Simulation summary

We ran DD-RSH-CAM on Zr on Y's site in Y3CuSiS7 (P63) (remark: further charges may be stable) and found that its trap level E_t − E_v (1+/0) is 2.20 eV and its trap depth E_c − E_t (1+/0) is 0.92 eV.
We ran r2SCAN with HSE06 band edges on a native N interstitial (N_i) in Ge2N6Sr5 (C2/c) (Δμ from equilibrium with the host's decomposition products) (remark: further charges may be stable) and found that its defect formation energy at mid-gap is 2.05 eV.
When a random mixed crystal of Zn2MoO4(Se0.2Te0.8O3) (P2_1) is calculated with r²SCAN, the average volume per atom is 14.1 Å3/atom.
We ran r2SCAN+rVV10 with HSE06 band edges on a Zr substitutional on Bi (ZrBi) in BiF5 (I4/m) and found that its trap level E_t − E_v (1+/0) is 1.20 eV, its trap depth E_c − E_t (1+/0) is 2.92 eV, its trap level E_t − E_v (0/1-) is 2.79 eV and its trap depth E_c − E_t (0/1-) is 1.33 eV.
When a H–Ga defect pair (H_i–Ga_Si) in quartz (O2Si) (P3_221) is calculated with HSE, the trap level E_t − E_v (1+/0) is 0.21 eV, the trap depth E_c − E_t (1+/0) is 7.57 eV, the trap level E_t − E_v (0/2-) is 6.54 eV and the trap depth E_c − E_t (0/2-) is 1.24 eV.
We ran r²SCAN on F3In2 (100) (C2/m) (outermost layer In, subsurface F) and found that its displacement of surface indium atoms away from the middle of the slab is -0.71 Å.
When BaSr3Ti4O12 (I4mm) is calculated with r²SCAN, the average volume per atom is 12.2 Å3/atom.
When a Ga–Al defect pair (GaHf–AlHf) in ordered Hf0.5Zr0.5O2 (Pc) (ordered alloy structure) is calculated with PBE0 (remark: some electrons of Al_Hf–Ga_Hf(-4) may be the host's own; Al_Hf–Ga_Hf(-4) may not be converged; some electrons of Ga_Hf(-3) may be the host's own; the host may rearrange around Ga_Hf(-3)), the association energy (> 0 is attractive) for (Al_Hf–Ga_Hf)^{4-} from Al_Hf^{1-} + Ga_Hf^{3-} is 0.26 eV.